DFT results

## Ru-Ni compound RuNi (P3m1, No. 156), Cu incorporated on the Ni sublattice (Cu_Ni) (site 3 of 4), 25% Cu doping
DFT-r2SCAN results
unit cell dimension a: 2.640 angstrom
lattice parameter c: 16.36 angstrom
mean dopant–neighbour distance over the 12 closest atoms: 2.609 angstrom
per-atom volume change ΔV/V_0: 1.230 %